formula; space group; case; functional; remark; smallest-magnitude principal value of the ¹³C hyperfine tensor [MHz]; ¹³C hyperfine principal value A2 (intermediate in magnitude) [MHz]; largest-magnitude principal component of the carbon-13 HFC tensor [MHz]; core polarisation term of the ¹³C isotropic HFCC [MHz]
diamond (carbon); -; Ag_C center, charge +2, spin 1/2, about C3v symmetry, nucleus: C with 4 C at 1.52 to 1.54 Å, 5.45 Å from the atom with the most spin, mean of 3 alike; hybrid DFT (HSE06); -; 4.53; 4.68; 7.53; -0.82
4H-silicon carbide; P6₃mc; nearest-neighbor Si_C–Oᵢ pair, 4H polytype, charge +1, spin 1/2, on the quasi-cubic site of C, about C1 symmetry, nucleus: C with 4 Si at 1.87 to 1.89 Å, 5.91 Å from the atom with the most spin; hybrid DFT (HSE06); this charge is never the stable one; 13.8; 13.8; 21.3; -2.22